{"compound": "BGO (Bi4Ge3O12)", "measured": "C44 43.6 GPa (single crystal, 298 K)", "method": "r²SCAN+D4", "elastic constant C33 [GPa]": 127, "elastic constant C44 [GPa]": 44.9, "elastic constant C66 [GPa]": 44.9}
{"compound": "delta′-LiAl3", "space_group": "Pm-3m", "method": "BEEF-vdW", "formation energy [eV per atom]": -0.09}